Calculated properties

compound  space group  functional  relative total energy (P-1 phase taken as zero) [meV atom⁻¹]
Al2SiO5  Cmcm  DFT-r2SCAN  109.8